First-principles data

At the r²SCAN+SOC level, a neutral Ti-on-Pt antisite in TiPtCuAl (F-43m) (32-atom cell, from the pure elements) (remark: doubtful: it includes the strain energy of another functional's geometry) shows a formation energy of 3.24 eV.
According to DFT-LDA, a neutral Zn-on-Sn antisite defect (site 2 of 4) in a sheet of ZnSn₄MgO₆ (36-atom cell, μ_i = μ_i(pure element)) (remark: doubtful: it includes the strain energy of another functional's geometry) has a formation energy of 0.40 eV.
At the HSE level, a neutral Ta-site vacancy in TaVO₄ (I4₁md) (36-atom cell, μ_i = μ_i(pure element)) (remark: doubtful: it includes the strain energy of another functional's geometry) shows a formation energy of 8.88 eV.
According to MACE-MPA-0 (machine-learned potential), a neutral Si-on-Ti antisite defect (11-fold site) in Ti₅Ge₂Si (Fmmm) (32-atom cell, μ_i = μ_i(pure element)) has a formation energy of 1.41 eV.